1. rutile GeO2 (P42/mnm), S on O's site: DD-RSH-CAM (remark: a charge may not be stable; the host's gap may be too wide) (2+/1+) defect level above the top of the valence band 2.07 eV, (2+/1+) defect level below the bottom of the conduction band 3.16 eV, (1+/0) defect level above the top of the valence band 2.26 eV, (1+/0) defect level below the bottom of the conduction band 2.98 eV